Crystal; Symmetry; Theory; Specific isochoric heat capacity cv at T = 298 K [J/g·K]
rhombohedral NH4(HF)3F; R3c; r2SCAN+rVV10; 1.50
MgZnSeS; P3m1; r2SCAN meta-GGA; 0.453
tetragonal KAlSiS4; I-4; r2SCAN+rVV10; 0.668
C12H18BaN8O10; C2; r2SCAN+rVV10; 0.843
orthorhombic WPO5; P212121; r2SCAN+U; 0.394
monoclinic LiHoP4O12; C2/c; r2SCAN meta-GGA; 0.573
orthorhombic ordered BaSe0.8S0.2; Immm; r2SCAN+rVV10; 0.235
tetragonal Zr2Pd2InBi; I-42d; r2SCAN meta-GGA; 0.200